Simulation summary

According to Stillinger-Weber (force field), CdZn4S5 (R3m) (remark: without LO-TO splitting) has a highest zone-center phonon frequency of 463 cm⁻¹.
According to DFT-PBEsol, HgCr<sub>2</sub>S<sub>4</sub> (I4<sub>1</sub>/amd) has a lattice constant a of 7.189 Å and a lattice constant c of 10.16 Å.
According to DFT-PBEsol, N substituting for O (next to 2 Co and 1 Ga) in Na2CoGaO4 (C2/m) (1 in 16) has a net spin moment of the cell of 1 μB and a largest spin moment on one atom of 0.300 μB.
According to rSCAN, the zincblende CdS (110) surface (4.2 Å film) (remark: doubtful: it includes the strain energy of another functional's geometry) has a surface energy of 0.4 J/m².
According to DFT (LDA), a neutral vacant titanium site (Va<sub>Ti</sub>) in MnTiSe<sub>3</sub> (P1) (30-atom cell) has a density of states within about 0.4 eV of the Fermi level of 0.478 states/eV per atom, a spin polarisation near the Fermi level of -2.46 %, a net spin moment of the cell of 0.891 μB and a largest spin moment on one atom of 4.141 μB.
At the PET-OMAD-S (machine-learned potential) level, Ta3In5 (Im-3m) shows an elastic constant C11 of 63.10 GPa, an elastic constant C12 of 152.3 GPa, an elastic constant C44 of 63.75 GPa and a highest zone-centre vibration of the computed cell of 188.9 cm⁻¹.
At the PW91 level, Nb substituting for Ta (next to 4 Mo, 5 Ta and 5 W) in Ta2W2Mo (I4mm) (under +3% of biaxial strain in the (001) plane, 25% Nb) shows a density of states within about 0.4 eV of the Fermi level of 0.590 states/eV per atom.
At the DFT-PBE level, ordered Sn<sub>0.4</sub>Si<sub>0.6</sub>C (R3m) shows a computed widest gap near the Fermi level of 0.728 eV and a computed gap between filled and empty levels of 0.728 eV.
According to DFT (LDA), a sheet of SnPtS4 has a lattice constant a of 3.573 Å, a lattice constant b of 6.173 Å, a mean distance to the nearest neighbour of 2.401 Å, a height between the outermost atoms of 2.788 Å and a mean distance from S to its 3 nearest neighbours of 2.461 Å.
At the DFT (r2SCAN) level, InGaB<sub>6</sub>Sb<sub>8</sub> (Amm2) shows a density of states within about 0.4 eV of the Fermi level of 0.061 states/eV per atom.
At the PW91 level, the alpha-MoGe<sub>2</sub> (001) surface (17.1 Å film) (remark: doubtful: it includes the strain energy of another functional's geometry) shows a surface energy of 2.2 J/m².
At the PET-MAD-S 1.6 (machine-learned potential) level, HfWO<sub>4</sub> (Pc) shows a volume of 11 Å³ per atom.